DFT results

Compound, Symmetry, Case, Theory, Remark, Result
CH₂CN* dissociation to CHCN* + H* at the (111) surface of nickel, -, -, rev-vdW-DF2, -, "C–H distance in the transition state, breaking bond 1.65 Å; rigid-slab imaginary frequency at the first-order saddle point, given as a positive number 870 cm^-1; net Bader charge of the adsorbate at the transition state -0.75 e; ZPVE correction to the forward barrier height -0.14 eV"
gas-phase reaction TiCp(NMe2)3 + H2 → TiCpH(NMe2)2 + HNMe2, -, -, ωB97M(2)//PBE0-D3(BJ), not checked against measurements, "heat of reaction at 298 K (ΔH, negative if exothermic) 71.4 kJ/mol"
substitutional N on the O site in amorphous In-Ga-O (In:Ga = 1:2), -, mean over sites, HISS, "a learned potential made the glass; not checked against measurements, and a related check on crystals missed", "energy change on filling the oxygen vacancy from ½N₂ (charge 0 before and -1 after, Fermi level at the conduction band edge, negative if favourable) -0.79 eV; energy change on filling the oxygen vacancy from ½N₂ (charge +2 before and -1 after, Fermi level at the conduction band edge, negative if favourable) -1.85 eV"
gas-phase dissociation ZrF(NMe2) → Zr(NMe2) + F, -, -, PBE0-D3(BJ)//ωB97X-D3(BJ), not checked against measurements; a ground state's spin is unsure, bond cleavage energy at 0 K 6.76 eV
180° domain wall on the (101̄0) plane in wurtzite BeO, -, the zigzag inversion boundary IDB*, r2SCAN, not checked against measurements, DW energy 215.5 mJ/m²; domain-wall motion barrier per unit wall area 505.4 mJ/m²; ΔP between the adjacent domains 247.8 μC cm⁻²
HF-induced splitting of the Si–N bond in a water-solvated silicon nitride cluster (Si(NH₂)₂F-NHSiH₃), -, "6 further explicit waters, etchant at 1 mol/L, associative path", ωB97M-V/C-PCM//B3LYP-D4, this method missed its lab check, "free energy of the adduct INT4 relative to the isolated reactants at 25 °C -70.6 kJ/mol; G_rel (TS5, H transfer, 25 °C, zero at separated reactants) -35.7 kJ/mol; Gibbs energy change from the separated reactants to the fifth intermediate (adduct) at 25 °C -35.7 kJ/mol; Gibbs energy of the sixth transition state relative to the separated reactants (H transfer, 25 °C) -25.5 kJ/mol; ΔG(isolated reactants → adduct IM6) at 25 °C -24.9 kJ/mol; Gibbs energy of the seventh transition state relative to the separated reactants (Si-N breaks, 25 °C) -12.7 kJ/mol"
Au adatom on Rh(111), -, unreacted with the surface, PBEsol, the same calculation in r2SCAN+rVV10 missed its lab check, E_bind vs. free atom (> 0 if bound) 3.37 eV
"the aqueous conversion of C4H5O5⁻ (singlet, closed by a hydrogen bond from an acidic OH to another of its oxygens, protonated at alcohol O and carboxyl O) to C4H5O5⁻ (singlet, protonated at alcohol O and carboxyl O)", -, "ligand, in any protonation state: L-malate", LC-ωPBE-D3(BJ)/SMD//B3LYP-D4 with no outer waters, not checked against measurements, standard Gibbs free energy change at 25 °C 16.8 kJ/mol
lead zirconate titanate 50/50, "R3m, #160", Mo on the Zr site (Mo_Zr), DD-RSH-CAM, -, highest stable charge state 2 e
Mo, Im-3m, "free-standing 1.42 nm thick (100) film, 9 atomic layers, 300 K, current along [001]", PBEsol on rescaled r²SCAN geometries, not checked against measurements, ballistic electrical conductance per unit transverse length 18.0 G₀/nm; conductance per unit cross-section in the ballistic limit 0.993 ×10¹⁵ S/m²; (G_bal/A)/(G_bal/A)_bulk 0.756; σ/σ_bulk (same constant τ) 0.427
(100) germanium with a 2×1 dimer reconstruction and every dimer atom singly H-terminated, -, "etch step (*Ge)2(*GeH)GeH + HF(g) → (*Ge)2GeHF + *GeH2 (HF breaking the Ge-Ge dimer bond), 1.28 nm² cell", r²SCAN+rVV10, -, "dipole change Δμ per cell along the outward surface normal (TS minus starting surface) -0.15 e Å; Hirshfeld charge of the reacting F in the TS -0.15 e; Hirshfeld charge of the reacting H in the TS 0.09 e; outward dipole moment of the cell with the products adsorbed, relative to the unreacted surface -0.18 e Å"
Al(CH₃)ClI adsorbed on the (110) facet of Al₃Ta with Al as the terminating layer, -, -, RPBE//rev-vdW-DF2, the same calculation in rev-vdW-DF2 missed its lab check on binding energies, "ΔG of adsorption at 200 °C and a pressure of 10 Pa, harmonic adsorbate model 0.20 eV; ΔG of adsorption at 300 °C and a pressure of 10 Pa, harmonic adsorbate model 0.48 eV; ΔG of adsorption at 400 °C and a pressure of 10 Pa, harmonic adsorbate model 0.75 eV"